Computed values

InPS2Se2 (C2) was studied in DFT-r2SCAN, where its atomic volume equals 27.0 Å³/atom. InSc3O6 (R-3) was studied in ωB97X, where its theoretical E_g^dir equals 10.86 eV. Within DFT-PBEsol, the W-Rh compound WRh2 (Immm) is found to have an atomic volume of 14.1 Å³/atom. the magnesium vanadium iodide MgVI4 (R-3m) was studied in LDA (VWN), where its net spin moment equals 0.50 μB per atom. Within DFT (LDA), K2SnSeTe (P21/m) is found to have an atomic volume of 36.2 Å³/atom. Within DFT-r2SCAN, the Zr-Pt-Cu compound Zr6PtCu (Pm-3) (remark: doubtful) is found to have an electron-phonon coupling constant λ of 1.387 and a 300 K electron mean free path of 1.237 nm. CuNiO2 (C2/m) (+0.5% biaxial strain in the (001) plane) was studied in DFT (LDA), where its density of states within about 0.2 eV of the Fermi energy equals 0.363 states/eV per atom, its Fermi velocity averaged over the Fermi surface equals 2.343 10⁵ m/s, its near-E_F spin polarization equals 51.15 % and its maximum spin magnetic moment on a single atom equals 1.009 μB. Within optB88-vdW, AlBP2 (R3m) (at 3 GPa) is found to have an atomic volume of 16.1 Å³/atom. Within PBEsol+D3(BJ), ordered In0.5Ga0.5N (P-4m2) (at 15 GPa) is found to have an atomic volume of 12.4 Å³/atom. Within OFR2, the Sr-Ca-Al compound SrCa2Al (P4/mmm) is found to have a formation energy per atom of -0.08 eV atom⁻¹. Within DFT-PBEsol, Zr2VRe (R-3m) is found to have a bulk elastic modulus of 155 GPa. Pb3SeTe2 (C2/c) was studied in DFT-r2SCAN, where its atomic volume equals 33.0 Å³/atom. Within DFT-HSE06, LuSeF (Cmcm) is found to have a unit-cell edge length a of 5.510 Å, a b of 11.36 Å, a length of lattice vector c of 4.020 Å, a density ρ of 7.204 g cm⁻³, a mean nearest-neighbour distance of 2.420 Å and a mean bond length at the Lu site for 3-fold coordination of 2.267 Å. Within LDA+SOC, the V-Ir compound VIr (Cmcm) is found to have a density of states within about 0.2 eV of the Fermi energy of 0.661 states/eV per atom. CaRu2GeAs (I4mm) (in the SrRu2GeAs lattice) was studied in DFT-r2SCAN, where its intrinsic resistivity at 300 K equals 31.9 μΩ cm. Within GAM, ScCuAu3Sn (R3m) (remark: doubtful: the cell and its end members may not have kept one structure) is found to have an energy of mixing ΔE_mix (reference states: ScCu4Sn and ScAu4Sn, both in space group F-43m) of -6.031 meV atom⁻¹.